We ran GGA-PBEsol on Li substituting for Zn (site 2 of 3) in AlZn₄Au₃Sr₂ (C222, orthorhombic) (site fraction 1/12) and found that its DOS near EF (about ±0.4 eV) is 0.433 states/eV per atom. We ran HSE06+D3(BJ) on N substituting for S (next to 1 Ti) in Sn₃Ti₂S₆Se₄ (P1̄, triclinic) (site fraction 1/12) and found that its DOS near EF (about ±0.4 eV) is 0.170 states/eV per atom. When MgSbAs (Cmc2₁, orthorhombic) is calculated with GGA-PBEsol, the DOS near EF (about ±0.4 eV) is 0.192 states/eV per atom and the formation energy referenced to the Cmce phases of MgSb₂ and MgAs₂ is 13.43 meV per atom. When Al₃Pt₂Y (P3̄m1, trigonal) is calculated with TM (remark: doubtful), the DOS near EF (about ±0.4 eV) is 0.383 states/eV per atom. We ran GAM on Al₂Ni₆Y₃ (Im3̄m, cubic) and found that its DOS near EF (about ±0.4 eV) is 0.682 states/eV per atom. When Cu substituting for Ti in Ti₂C (I4₁/amd, tetragonal) (site fraction 1/16) is calculated with GGA-PBEsol, the DOS near EF (about ±0.4 eV) is 0.655 states/eV per atom. We ran HSE on N substituting for O in NbLa₂MgO₆ (R3̄, rhombohedral) (site fraction 1/18) and found that its DOS near EF (about ±0.4 eV) is 0.016 states/eV per atom. We ran HSE12s on NiPS (Pca2₁, orthorhombic) and found that its DOS near EF (about ±0.4 eV) is 0.460 states/eV per atom.